| Formula | Space group | System | Theory | Result |
|---|---|---|---|---|
| PdP2 | C2/c | -1.6% uniaxial strain along [001] | hybrid DFT (HSE06) | distance from phosphorus to the furthest atom in its first coordination sphere 2.334 angstrom; ⟨ε_⊥⟩ 0.449 % |
| monoclinic Hg3In3As2PSe3 | Cm | ε_biax = +1.5% in the (010) plane | DFT (r2SCAN) | distance from phosphorus to the furthest atom in its first coordination sphere 2.587 angstrom; ε_⊥ (normal to the (010) plane) -1.268 % |
| orthorhombic ordered Al0.5In0.5P0.25As0.25Sb0.5 | Fmm2 | ε_[100] = -2%, uniaxial | hybrid DFT (HSE06) | distance from phosphorus to the furthest atom in its first coordination sphere 2.582 angstrom; ⟨ε_⊥⟩ 0.503 % |
| orthorhombic B2NP | Pmc21 | ε_biax = +2.4% in the (001) plane | DFT (r2SCAN) | distance from phosphorus to the furthest atom in its first coordination sphere 1.999 angstrom; ε_⊥ (normal to the (001) plane) -0.293 % |
| orthorhombic ordered In0.5Al0.5P0.5Sb0.5 | Pmm2 | - | DFT (r2SCAN) | distance from phosphorus to the furthest atom in its first coordination sphere 2.594 angstrom |
| monoclinic Ag2VPO6 | C2/m | pressure: 8 GPa | DFT (r2SCAN) | distance from phosphorus to the furthest atom in its first coordination sphere 1.538 angstrom; ΔV/V -8.574 % |
| orthorhombic ordered NbAs0.125P0.875 | Cmm2 | - | DFT (r2SCAN) | distance from phosphorus to the furthest atom in its first coordination sphere 2.566 angstrom |
| B3PAsSb | Imm2 | at 9 GPa | DFT (r2SCAN) | distance from phosphorus to the furthest atom in its first coordination sphere 1.988 angstrom; ΔV/V -5.759 % |